First-principles data

When Nb8CuNi3Al12 in R-3m is calculated with PET-OMat-S (machine-learned potential), the stiffness matrix element C44 is 103.4 GPa, the maximum phonon frequency at Γ (simulation cell) is 518.5 cm⁻¹, the mixing energy relative to Nb2CuAl3 and Nb2NiAl3 in the R-3m structure is -1.793 meV/atom, the polycrystalline Poisson's ratio ν (Hill average) is 0.213, the longitudinal sound speed in the polycrystalline material is 6.935 km/s and the polycrystalline transverse sound velocity is 4.187 km/s.
When PdCu3 in P63/mmc is calculated with BEEF-vdW, the density of states within about 0.2 eV of the Fermi energy is 0.332 states/eV per atom.
When the (010) facet of Cs2Zn2STe2 in C2/m (11.0 Å film) is calculated with HSE06, the calculated band gap is 2.79 eV.
When TaNbSi in Fmmm is calculated with PBEsol+DMFT, the largest lasting magnetic moment of any d shell in the paramagnetic regime is 0.089 Bohr magnetons, the max. d-shell μ_inst is 1.728 Bohr magnetons and the ratio of the quasiparticle effective mass to the band mass is 1.053.
When the (001) facet of VSn in I4/mmm (14.8 Å film) is calculated with PBEsol, the surface energy is 0.70 J/m2.
When Cu-site Ti in chalcopyrite CuBS2 (25% Ti) is calculated with r2SCAN, the unit-cell edge length a is 5.126 angstrom, the length of lattice vector c is 8.837 angstrom, the average of the 4 shortest interatomic distances from the doping site is 2.394 angstrom and the atomic volume change ΔΩ/Ω0 is 3.173 %.
When Ag-site Pd in MgAgSn in I4/mmm (1 in 10) is calculated with r2SCAN, the density of states within about 0.4 eV of the Fermi energy is 0.329 states/eV per atom.
We ran HSE06 on the (101) facet of Pd4Bi3 in I4/mmm (7.0 Å film) and found that its calculated band gap is 0.00 eV.
We ran optPBE-vdW on NbVO5 in P4/nmm (remark: doubtful) and found that its CBM effective mass is 0.94 mₑ.
When Rh2NiGa3 in P4/mmm is calculated with HSE12+SOC, the density of states within about 0.2 eV of the Fermi energy is 0.322 states/eV per atom.
We ran HISS on the (11-20) facet of Zr2Ni3Sn2 in R3m (4.3 Å film) (remark: doubtful: it includes the strain energy of another functional's geometry) and found that its surface energy is 1.88 J/m2.
We ran r²SCAN+D3(BJ) on the (11-20) facet of 2H-YCuO2 in P63/mmc (8.8 Å film) and found that its VBM depth below vacuum is 3.84 eV.
When the (110) facet of MgGa2 in I4/mmm (6.4 Å film) is calculated with r²SCAN+SOC (remark: doubtful), the density of states within about 0.2 eV of the Fermi energy is 0.370 states/eV per atom.
When the (110) facet of Ti4PtZn in P4/mmm (8.8 Å film) is calculated with r2SCAN, the surface energy is 2.05 J/m2.
When CrIrPt2 in P4/mmm is calculated with PBEsol, the density of states within about 0.4 eV of the Fermi energy is 1.014 states/eV per atom, the spin polarization ratio near the Fermi energy is 51.70 % and the maximum local spin moment is 2.383 Bohr magnetons.
We ran mTASK on Ga-site Cd (site 2 of 2) in Ga3BP4 in P-4m2 (1 in 12) and found that its calculated largest energy gap near the Fermi level is 1.031 eV and its calculated energy separation between the highest filled and lowest empty states is 0.000 eV.
We ran HSE06 on the (101) facet of Ti2MoGa2 in P4/mbm (12.1 Å film) and found that its density of states within about 0.2 eV of the Fermi energy is 0.437 states/eV per atom.
When Pd7PbAs2 in Fmmm is calculated with r2SCAN, the atomic volume is 16.9 Å3/atom.
When a sheet of MnPt2Se6 is calculated with mBEEF, the VBM depth below vacuum is 5.83 eV.
We ran PBEsol on the (110) facet of MgLa2Al in Fm-3m (13.5 Å film) and found that its calculated band gap is 0.00 eV.
We ran r²SCAN+SOC on the (010) facet of BaCu2Ga5 in Immm (14.2 Å film) (remark: doubtful: it includes the strain energy of another functional's geometry) and found that its surface energy is 0.91 J/m2.
We ran TM on Co2PtAl4 in C2/m and found that its density of states within about 0.4 eV of the Fermi energy is 0.433 states/eV per atom.
When the (11-20) surface of Pb3CdSnS5 in R3m (8.2 Å film) is calculated with mBEEF, the EA is 3.23 eV.
We ran MS-B86bl on S-site Te in AgHgSBr in Pmma (1 in 8) (remark: doubtful: it includes the strain energy of another functional's geometry) and found that its energy of substitution is -0.12 eV.
We ran r2SCAN on Ga substituting for Sb in Cu3SbSe4 in I-42m (1 in 4) and found that its energy of substitution is -1.50 eV.
We ran HSE06 on KRhSe2 in C2/m and found that its calculated band gap is 1.81 eV.
We ran r2SCAN on perovskite YRuO3 and found that its magnetic moment per atom is 0.20 μB/atom.
When CdHg2ZnTe4 in P-42m is calculated with SOGGA11, the calculated largest energy gap near the Fermi level is 0.768 eV and the calculated energy separation between the highest filled and lowest empty states is 0.768 eV.
When the (001) facet of CeSbTe in P4/nmm (9.0 Å film) is calculated with SevenNet-0 (machine-learned potential), the surface energy is 0.26 J/m2.
We ran r²SCAN+rVV10 on CuC4N6 in P42/mnm and found that its calculated band gap is 1.49 eV.
We ran HSE06 on the (11-20) facet of V4GaGeC2 in P-6m2 (5.9 Å film) (remark: doubtful: it includes the strain energy of another functional's geometry) and found that its surface energy is 2.69 J/m2.
When neutral antisite Ga on the Sn sublattice (site 2 of 3) in Sr2Mg3GaSn4 in P-4m2 (30-atom cell, from the pure elements) is calculated with HSE06 (remark: doubtful: it includes the strain energy of another functional's geometry), the energy of formation is 0.21 eV.